First-principles data

crystal  symmetry  functional  result
Hf₂(CN₂)N₂  P3̄m1  r2SCAN meta-GGA  E_f -1.3 eV atom⁻¹
CdZn₂S₃  Cc  HSE06 hybrid DFT  volume per atom 22 Å^3/atom
Sc₂TlS  R3̄m  r2SCAN meta-GGA  volume per atom 21 Å^3/atom
Tb₃Co₂Ge₃  Cmcm  r2SCAN meta-GGA  Δω = ω(compressed) − ω0 of the highest Raman-active mode at 1% linear compression 10.2 cm⁻¹